First-principles data

A neutral Te vacancy (next to 1 Ga and 5 In) in ordered In0.625Ga0.375Te [I4/mmm] (32-atom supercell, referenced to the pure elements) was studied in MS-B86bl (remark: doubtful: it includes the strain energy of another functional's geometry), where its formation energy equals 1.49 eV.
Within r2SCAN+D3(BJ)-ATM, Ca3Ti5SbO12 [Cm] (pair in the close arrangement) is found to have a density of states within about 0.4 eV of the Fermi level of 0.292 states/eV per atom.
Within r2SCAN, Nb-site Y in fergusonite lanthanum niobate [C2/c] (1-in-4 replacement) is found to have a net spin moment of the cell of 2 μB.
A (10-10) slab of ZrCu3 [P63/mmc] (film 9.7 angstroms in thickness) was studied in r2SCAN+SOC, where its density of states within about 0.2 eV of the Fermi level equals 0.520 states/eV per atom.